{"formula": "cubic diamond (C)", "case": "substitutional Ag dopant (AgC), charge +1, spin 1, about C3v symmetry, nucleus: C with 4 C at 1.52 to 1.55 Å, 2.27 Å from the atom with the most spin, mean of 6 alike", "xc": "hybrid DFT (HSE06)", "principal ¹³C hyperfine value (smallest in size) [MHz]": 14.3, "principal ¹³C hyperfine value (middle in size) [MHz]": 14.3, "principal ¹³C hyperfine value (largest in size) [MHz]": 21.5, "core-polarization part of the isotropic ¹³C hyperfine coupling [MHz]": -2.11}
{"formula": "4H-SiC", "case": "Si-site Ir (IrSi), 4H polytype, charge -1, spin 1, on the hexagonal site of Si, about Cs symmetry, nucleus: C with 3 Si at 1.84 Å and 1 Ir at 2.08 Å, 2.08 Å from the atom with the most spin", "xc": "hybrid DFT (HSE06)", "remark": "the ground state is unsure", "principal ¹³C hyperfine value (smallest in size) [MHz]": 6.65, "principal ¹³C hyperfine value (middle in size) [MHz]": 9.11, "principal ¹³C hyperfine value (largest in size) [MHz]": 23.1, "core-polarization part of the isotropic ¹³C hyperfine coupling [MHz]": -5.97}